Computed values

1. N on O's site near the interface of amorphous SiO2 on amorphous InGaZnO4, 6.3 Å into the amorphous InGaZnO4 from interface 2: hybrid DFT (HSE06) (remark: one site in one model; the glass itself may hold the carrier; includes a wider rearrangement of the stack; this method missed its lab check) thermodynamic charge-state transition energy (+2/-1) measured from the valence band top of amorphous InGaZnO4 2.29 eV
2. O-vacancy defect with NH added, near the a-Al2O3/a-InGaZnO4 heterointerface, 0.4 Å into the a-Al2O3 from interface 2: TASK (remark: one site in one model; a metastable level in HSE06; the passivant doesn't stay bonded at the defect; includes a wider rearrangement of the stack; an unsure charge correction; the same calculation in HSE06 missed its lab check) thermodynamic charge-state transition energy (+5/+4) measured from the valence band top of amorphous InGaZnO4 1.31 eV